1. Cs3P2 (C2/c, #15), (11-1) facet: the study of adsorption in HSE06 (starting from r2SCAN+rVV10's structures) adsorption energy of CO by HSE06 -0.90 eV
2. chalcopyrite MgSiP2 (I-42d, #122), (110) facet: the study of adsorption in HSE06 (starting from r2SCAN's structures) adsorption energy of CO by HSE06 -0.46 eV
3. Ga5As3Te3 (Cm, #8), (010) facet, slab: large: the study of adsorption in HSE06 (starting from r2SCAN's structures) adsorption energy of CO by HSE06 -0.15 eV
4. Cd2Sn2SbP3 (C2), (100) surface: the study of adsorption in HSE06 (starting from r2SCAN+rVV10's structures) adsorption energy of CO by HSE06 -0.14 eV
5. AgZn2InS4 (I-4), (110) surface, slab: large: the study of adsorption in HSE06 (starting from r2SCAN's structures) adsorption energy of CO by HSE06 -0.43 eV
6. chalcopyrite CuBSe2 (I-42d, #122), (102) facet: the study of adsorption in HSE06 (starting from r2SCAN's structures) adsorption energy of CO by HSE06 -0.67 eV
7. Hg4CdTeSe4 (I-4m2, #119), (001) facet: the study of adsorption in HSE06 (starting from r2SCAN+rVV10's structures) (remark: on one of two sides that nearly tie) adsorption energy of CO by HSE06 -0.02 eV
8. SiSe2 (P21/c, #14), (100) facet: the study of adsorption in HSE06 (starting from r2SCAN+rVV10's structures) adsorption energy of CO by HSE06 0.02 eV
9. ZnTiNb2O8 (C2/c), (010) surface: the study of adsorption in HSE06 (starting from r2SCAN's structures) adsorption energy of CO by HSE06 -0.31 eV
10. MgZr2N3 (Pnma, #62), (010) facet: the study of adsorption in HSE06 (starting from r2SCAN's structures) adsorption energy of CO by HSE06 -0.584 eV
11. Ag2CdSiTeS3 (Cm, #8), (010) facet: the study of adsorption in HSE06 (starting from r2SCAN's structures) adsorption energy of CO by HSE06 -0.24 eV
12. stannite Cu2HgGeS4 (I-42m, #121), (001) facet: the study of adsorption in HSE06 (starting from r2SCAN's structures) adsorption energy of CO by HSE06 -0.42 eV
13. rock-salt MgSe (Fm-3m), (100) surface: the study of adsorption in HSE06 (starting from r2SCAN's structures) adsorption energy of CO by HSE06 -0.32 eV
14. CsMnCl3 (R-3m), (10-11) surface: the study of adsorption in HSE06 (starting from r2SCAN's structures) adsorption energy of CO by HSE06 -0.20 eV
15. La3MgAlS7 (P63, #173), (11-20) facet: the study of adsorption in HSE06 (starting from r2SCAN's structures) adsorption energy of CO by HSE06 -0.33 eV
16. Ni4TiGeO8 (F-43m, #216), (100) facet: the study of adsorption in HSE06 (starting from r2SCAN's structures) adsorption energy of CO by HSE06 -0.36 eV, adsorption energy of H2O by HSE06 -1.10 eV, adsorption energy of CO less that of H2O by HSE06 0.74 eV
17. Mg4CdTe5 (P3m1), (11-20) surface: the study of adsorption in HSE06 (starting from r2SCAN+rVV10's structures) adsorption energy of CO by HSE06 -0.36 eV
18. Zn2SnSiN4 (Pmn21), (010) surface: the study of adsorption in HSE06 (starting from r2SCAN's structures) adsorption energy of CO by HSE06 -0.34 eV
19. AlB2-type HfB2 (P6/mmm), (10-11) surface: the study of adsorption in HSE06 (starting from r2SCAN's structures) adsorption energy of CO by HSE06 -1.473 eV
20. CdSnP2 chalcopyrite, (001) facet: the study of adsorption in HSE06 (starting from r2SCAN's structures) adsorption energy of CO by HSE06 -0.14 eV
21. Mg4Te3Se (P-4m2), (114) surface: the study of adsorption in HSE06 (starting from r2SCAN+rVV10's structures) adsorption energy of CO by HSE06 -0.40 eV
22. double perovskite Ba2InNbO6, (100) facet: the study of adsorption in HSE06 (starting from r2SCAN's structures) adsorption energy of CO by HSE06 -0.19 eV
23. TlTaBr3Cl3 (R3m, #160), (11-20) facet: the study of adsorption in HSE06 (starting from r2SCAN+rVV10's structures) adsorption energy of CO by HSE06 -0.07 eV
24. SrGa2As2 (P2/m), (210) surface: the study of adsorption in HSE06 (starting from r2SCAN's structures) adsorption energy of CO by HSE06 -0.26 eV